DFT results

a (100)-oriented SrPd4P2 surface (space group P42/mnm, tetragonal) was studied in r2SCAN, where its work function equals 2.77 eV.
Experimentally, Pd2Si (P-62m) has a work function of 5.1 eV (approximate mid-value of reported values). The (100) surface of Pd2Si (space group I4/mmm) was studied in r2SCAN, where its work function equals 4.83 eV.
a (112)-oriented ZrPdSb surface (space group Pnma, orthorhombic) was studied in r2SCAN, where its work function equals 4.37 eV.
Within r2SCAN, a (110)-oriented FeZn7 surface (space group Fm-3m, cubic) is found to have a work function of 4.29 eV.
a (10-11)-oriented Zr2TaC surface (space group R-3m, rhombohedral) was studied in r2SCAN, where its work function equals 3.49 eV.
a (010)-oriented FePd5 surface (space group Cmmm, orthorhombic) was studied in r2SCAN, where its work function equals 4.80 eV.
Within r2SCAN, a (001)-oriented Nb3P surface (space group P42/n, tetragonal) is found to have a work function of 4.11 eV.
a (102)-oriented Sn2Te3 surface (space group Pnma, orthorhombic) was studied in r²SCAN+rVV10, where its work function equals 4.95 eV.